Cu2Se (copper(I) selenide) (R-3m, rhombohedral), keeping the Cu2S lattice | GW (G0W0@PBE) | calculated band-gap energy: 0.21 eV [expt.: unstrained Cu2Se (phase not stated): band gap = 1.2 eV]
ordered In0.5Al0.5Sb (P-4m2, tetragonal), (001) plane strained biaxially by -2.25%, remaining dimensions unchanged | HSE06@PBE | calculated band-gap energy: 1.16 eV
LiBPbO4 (I-4) | HSEsol | calculated band-gap energy: 2.87 eV
ScSbSe2Te, freestanding sheet, in-plane strain: +0.5%, biaxial | HSE06 hybrid DFT | calculated band-gap energy: 1.12 eV
SnSeTe, freestanding sheet, in-plane strain: +3.6%, biaxial | r2SCAN meta-GGA | calculated band-gap energy: 0.44 eV
Sr3HfZr2O9 (P4/mmm, tetragonal), +2% strain along [001], no Poisson relaxation | DFT (PBEsol) | calculated band-gap energy: 3.30 eV
Ge2As2Te5 (P-3m1, trigonal), P = 1 GPa | HSE06@PBE | calculated band-gap energy: 0.41 eV
MoSSe, freestanding sheet | r2SCAN meta-GGA | calculated band-gap energy: 1.56 eV
ordered Sc0.75Al0.25N (Pm, monoclinic) | HSE06 hybrid DFT | calculated band-gap energy: 2.16 eV
ordered Sn0.375Ge0.0625Si0.5625 (R3m, rhombohedral) | DFT (PBE) | calculated band-gap energy: 0.00 eV
ordered Mg0.5Zn1.5CuO3 (R3, rhombohedral), keeping the MgCd2Zn3O6 lattice | DFT (PBE) | calculated band-gap energy: 0.00 eV
In3AsSb2 (I4/mmm, tetragonal), ε_biax = -4.5% in the (001) plane | DFT (PBE) | calculated band-gap energy: 0.00 eV
ordered Ge0.5Sn0.5O2 (Cmmm, orthorhombic) | HSE06 hybrid DFT | calculated band-gap energy: 2.78 eV
2H-tin disulfide, [11-20], [1-100] shear strain component = +1.5% | GW (G0W0@PBE) | calculated band-gap energy: 2.00 eV [expt.: SnS2 (P-3m1): band gap = 2.1 eV (n-type)]
IrFe2Pt (P4/mmm, tetragonal) | AM05 | calculated band-gap energy: 0.00 eV
cubic perovskite cesium magnesium fluoride, ε_biax = +1.6% in the (001) plane | HSE06@PBE | calculated band-gap energy: 8.97 eV
In2B2N3As (P-6m2) | DFT-LDA | calculated band-gap energy: 0.00 eV
InGa2Al3As6 (Pm) | PBE0@PBE | calculated band-gap energy: 2.48 eV
SnO2 (P42/nmc) | HSE03 | calculated band-gap energy: 2.33 eV [expt.: SnO2 (P42/mnm): band gap = 3.6 eV (bulk)]
ordered LiTa0.5Nb0.5O3 (R-3, rhombohedral) | DFT-LDA | calculated band-gap energy: 2.73 eV
ordered ZnS0.8Se0.2 (R3m, rhombohedral) | r²SCAN0 | calculated band-gap energy: 3.85 eV
SiGe (P3m1) | DFT-LDA | calculated band-gap energy: 0.44 eV [expt.: Si0.5Ge0.5 (alloy, amorphous): optical gap = 1.45 eV (film, hydrogenated a-Si,Ge:H, about 50 at.% Ge, glow discharge, Tauc plot)]
YSc4N5 (C2/m, monoclinic), ε_biax = -1% in the (001) plane | DFT (PBEsol) | calculated band-gap energy: 0.00 eV
CdSc2S4 (I-4) | HSE03 | calculated band-gap energy: 3.24 eV [expt.: CdSc2S4 (spinel, Fd-3m): optical gap = 2.3 eV (optical absorption)]